First-principles data

| formula | symmetry | functional | remark | formation energy referenced to the Pmmm phases of Sn₂SiGeO₈ and Zr₂SiGeO₈ [meV per atom] |
|---|---|---|---|---|
| SnZrSiGeO₈ | No. 47 | DFT-PBE | doubtful: it includes the strain energy of another functional's geometry | 1.066 |